DFT results

formula  system  theory  remark  Eth (thermochemical, 0 K) [eV]
gas-phase dissociative ionization e⁻ + EtSH → CH3CH2S + H⁺ + 2 e⁻  parent molecule: ethanethiol  ωB97M-V//ωB97X-D3(BJ)  not checked against measurements  17.13